compound	symmetry	method	E_form [eV/atom]
BaFe(PO4)2	C2/m	r2SCAN+U	-2.47
1T-zirconium diselenide	-	optB86b-vdW	-1.37
LiNi₂ZnH₆	R3, rhombohedral	r²SCAN	-0.07
ScTiSb	I4/mmm, tetragonal	PBE	-0.69
selenium oxydifluoride	Pca2₁, orthorhombic	r2SCAN+D4	-1.46
Tm₂Pd₃Si₅	Ibam, orthorhombic	PBE	-0.76
Cs₅Na₄Ce₃F₁₈	Cm, monoclinic	r2SCAN+U	-3.53
DyNiGe	Pnma, orthorhombic	PBE	-0.80
MgRu₂Sb	I4/mmm, tetragonal	r²SCAN	-0.20
Nb₃Au	Pm3̄n, cubic	PBE	-0.11
MgB₂Se₄	I4̄, tetragonal	r2SCAN+rVV10	-0.51
Ba₂CoTaSe₆	Pnnm, orthorhombic	r2SCAN+rVV10	-1.36